{"compound": "calcium gadolinium aluminum oxide (CaGdAlO4)", "space_group": "I4mm, #107", "method": "DFT-r2SCAN", "energy of formation [eV per atom]": -3.47}